DFT (PBEsol) run on Al2AsSb (P-4m2), pressure: 2 GPa finished: relative volume change = -2.991 %
DFT (PBEsol) run on calcite-type MgCO3, pressure: 9 GPa finished: relative volume change = -6.736 %
DFT (PBEsol) run on 2H-Ag, pressure: 1.5 GPa finished: relative volume change = -1.238 %
DFT (PBEsol) run on Zn2STe (P3m1), pressure: 1 GPa finished: relative volume change = -1.595 %
DFT (PBEsol) run on RuO2 (P42/mnm), pressure: 6 GPa finished: relative volume change = -2.037 %
DFT (PBEsol) run on Pt2Al3 (P-3m1), pressure: 5 GPa finished: relative volume change = -2.794 %
DFT (PBEsol) run on delafossite AgInO2, pressure: 20 GPa finished: relative volume change = -12.13 %
DFT (PBEsol) run on Ca2PI (R-3m), pressure: 4 GPa finished: relative volume change = -8.621 %
DFT (PBEsol) run on L10 TiAl, pressure: 4 GPa finished: relative volume change = -3.065 %
DFT (PBEsol) run on RbLaO2 (R-3m), pressure: 5 GPa finished: relative volume change = -6.003 %
DFT (PBEsol) run on hcp Sc, pressure: 3 GPa finished: relative volume change = -4.674 %
DFT (PBEsol) run on hexagonal LiO, pressure: 3 GPa finished: relative volume change = -3.542 %
DFT (PBEsol) run on D022 TaAl3 (I4/mmm), pressure: 6 GPa finished: relative volume change = -3.912 %
DFT (PBEsol) run on delafossite CuAlO2 (R-3m), pressure: 8 GPa finished: relative volume change = -4.146 %
DFT (PBEsol) run on hcp Re (P63/mmc), at 7.5 GPa finished: relative volume change = -1.814 %
DFT (PBEsol) run on AlB2-type ZrB2 (P6/mmm), at 7.5 GPa finished: relative volume change = -2.798 %
DFT (PBEsol) run on InN, pressure: 3 GPa finished: relative volume change = -2.073 %
DFT (PBEsol) run on LiZnPS4 (I-4), at 1.5 GPa finished: relative volume change = -4.230 %
DFT (PBEsol) run on AlBPSb (P3m1), pressure: 3 GPa finished: relative volume change = -3.045 %
DFT (PBEsol) run on cristobalite-type BPO4 (I-4), at 4 GPa finished: relative volume change = -6.579 %
DFT (PBEsol) run on MgBe2N2 (P-3m1), pressure: 1.5 GPa finished: relative volume change = -0.768 %
DFT (r2SCAN) run on wurtzite CdTe (P63mc), pressure: 6 GPa finished: relative volume change = -10.77 %
DFT (PBEsol) run on NbAs (I41md), at 10 GPa finished: relative volume change = -4.943 %
DFT (PBEsol) run on Al2PSb (P3m1), at 0.5 GPa finished: relative volume change = -0.745 %
DFT (PBEsol) run on LaScO3 (P-6m2), at 3 GPa finished: relative volume change = -2.465 %
DFT (PBEsol) run on gray antimony (Sb), pressure: 0.5 GPa finished: relative volume change = -1.132 %
DFT (PBEsol) run on AlN, pressure: 20 GPa finished: relative volume change = -8.093 %
DFT (PBEsol) run on hexagonal La2O2S (P-3m1), at 6 GPa finished: relative volume change = -4.854 %
DFT (PBEsol) run on hcp Ti, pressure: 1.5 GPa finished: relative volume change = -1.219 %
DFT (PBEsol) run on hexagonal La2O3 (P-3m1), pressure: 10 GPa finished: relative volume change = -7.208 %
DFT (PBEsol) run on β-Sn (I41/amd), at 2 GPa finished: relative volume change = -3.219 %
DFT (PBEsol) run on Ti2InC (P63/mmc), pressure: 5 GPa finished: relative volume change = -3.268 %